ZrO2 in P42/nmc, (100) surface, 5.4 Å film | HSE06@PBE | electron affinity: 1.5 eV [expt.: ZrO2 (phase not stated): electron affinity 2.07 eV]